First-principles data

wurtzite gallium nitride (space group P6_3mc), Li_Ga–In_Ga pair, charge 0, spin 1, about C1 symmetry, nucleus: Li with 4 N at 1.91 to 2.26 Å, part of the defect, 2.26 Å from the atom with the most spin / DD-PBE0 on HSE06 geometries / isotropic ⁷Li hyperfine coupling a -7.89 MHz / axial ⁷Li hyperfine coupling b (A∥ = a + 2b) -1.35 MHz / quadrupole coupling eQVzz/h of ⁷Li 0.37 MHz / net spin on the atom (in its Voronoi cell) 0.053 electrons